Calculated properties

crystal  system  theory  remark  adsorption energy, defined as E(adsorbate/surface) − E(surface) − E(free adsorbate) [eV]  energy of adsorption from half an isolated N₂ molecule [eV]
atomic N on Cl/Si(111) with a single Cl bonded to each top Si atom  coverage 0.87 per nm²  RPBE-D3//r²SCAN+rVV10  not checked against measurements; a bond of the surface opens  -3.83  1.23